Computed values

compound  symmetry  system  theory  calculated Eg [eV]  observed
cubic BaTiO3  -  -1.5% biaxial strain in the (110) plane  GGA-PBE  1.79  unstrained BaTiO3 (Pm-3m): band gap = 3.41 eV (thermal gap from high-temperature equilibrium conductivity (above 600 C), conductivity minimum vs PO2)
tetragonal MgCd2Se3  I-4m2  -  rSCAN  1.53  -
trigonal ScAl2N3  P3m1  -  HSE06  4.18  -
trigonal Ir2TlGe2  P-3m1  -  TPSS  0.00  -
monoclinic PtPd2NiSi4  Pm  +2.25% uniaxial strain along [010]  GGA-PBE  0.00  -
rhombohedral ordered AlSe0.5S0.5  R3m  -  LDA  1.12  -
orthorhombic BaHfSn2O7  Imma  -  r²SCAN  2.88  -
rhombohedral CaSnS2  R-3m  -  rSCAN  1.53  -
monoclinic ordered GaSe0.75S0.25  Pm  -  PBE0@PBE  2.42  -
TiMoSe4  -  two-dimensional crystal, on the lattice of WMoSe4  HSE06  0.00  -
trigonal YGaAlN3  P3m1  on the lattice of InGaAlN3  HSE06  3.02  -
trigonal CdZn2SSe2  P3m1  at 0.5 GPa  GW (G0W0 from PBE)  1.98  -
orthorhombic InGaAlSb3  Imm2  -  HSE06@PBE  0.89  -
orthorhombic W2MoN3  Amm2  +1% biaxial strain in the (001) plane  WC  0.00  -
trigonal Li2SnN2  P-3m1  +1.12% shear strain between [0001] and [1-100]  PBE0  3.90  -
ordered W0.5Mo0.5O3  -  two-dimensional crystal  HSE06  2.45  -
Ta3W2Pt5  P4/mmm  -  WC  0.00  -
orthorhombic MnSnBi  Fmmm  -2.25% biaxial strain in the (010) plane  LDA  0.00  -
monoclinic Pb3Zn2S4Se  Cm  on the lattice of Pb3Sn2S4Se  GGA-PBEsol  0.67  -
monoclinic In4Te2SeS  Cm  -  PBE+D3(BJ)  0.34  -
Sr2ZrRuO6  I4/m  +3.6% uniaxial strain along [100], other dimensions held  rev-vdW-DF2  0.00  -
HfNF  F-43m  -3.6% uniaxial strain along [111]  HSE06  5.43  -
cubic ordered HgTe0.25Se0.75  P-43m  +2% biaxial strain in the (001) plane  RPBE+D3  0.00  -
rhombohedral ZrTi4V2N7  R3m  +2% biaxial strain in the (0001) plane, other dimensions held  GGA-PBE  0.00  -
WSeTe  -  two-dimensional crystal, -0.5% uniaxial strain along a shortest lattice vector  r²SCAN  1.40  -
hexagonal ordered Al0.75In0.25N  P63mc  +3% biaxial strain in the (0001) plane  r²SCAN  2.85  -
BaTiF6  P2/m  -  HSE06  2.90  -
trigonal HfMoC  P3m1  -  MS2  0.00  -
monoclinic MoVSn2Se8  P2/m  at 2 GPa  LDA  0.00  -
orthorhombic Pb2HfTiO6  Pmm2  +0.5% biaxial strain in the (001) plane  HSE06  3.63  -
tetragonal Ag9InSnSb  P4mm  -  GGA-PBE  0.00  -
monoclinic ordered Sn0.25Si0.75O2  C2  -  GGA-PBE  3.48  -